crystal; space group; method; remark; energy of mixing from Pb4STe3 and Pb4SSe3 in the P4/mmm structure [meV/atom]
Pb4STe2Se; I4/mmm; hybrid DFT (HSE06); doubtful: the cell and its end members may not have kept one structure; 11.07